crystal  space group  case  method  result
diamond cubic elemental silicon  Fd-3m  O interstitial complexed with substitutional As, charge +1, Cs symmetry, local vibrational mode: the highest of 2, an asymmetric Si-O-Si stretch  r2SCAN  fraction of the mode's kinetic energy localized on the defect's O atom 0.80; kinetic energy distribution (KED) fraction for one silicon atom 1.60 Å from the defect's oxygen 0.12; kinetic energy distribution (KED) fraction for one silicon atom 1.62 Å from the defect's oxygen 0.08; angle of the mode eigenvector to a ⟨111⟩ axis at the defect's oxygen atom 2 °
low quartz (silicon(IV) oxide)  -  O vacancy complexed with substitutional B on the Si site, charge 0, C1 symmetry, local vibrational mode: the 2nd highest of 4  r2SCAN  fraction of the mode's kinetic energy localized on the defect's B atom 0.54; mode kinetic energy fraction on O at 1.37 Å from the defect B atom (higher value of 2 such neighbors) 0.19; fraction of the mode's kinetic energy on an O atom 1.37 Å from the defect's B (smaller fraction of 2 such atoms) 0.14; angle between the c axis and the displacement of the defect B atom 76 °